DFT results

When RuNi3 (Pm-3m) (on the lattice of RuPd3) is calculated with OFR2, the magnetic moment per atom is 1.19 μ_B/atom.
When Cr$_{2}$BaO$_{5}$ (Pmmn) is calculated with HISS, the magnetic moment per atom is 0.00 μ_B/atom.
When GdWO4 (Cmmm) is calculated with r2SCAN meta-GGA, the magnetic moment per atom is 1.17 μ_B/atom.
We ran DFT (PBEsol) on In$_{4}$Ni$_{5}$Mn (P4/mmm) and found that its magnetic moment per atom is 0.40 μ_B/atom.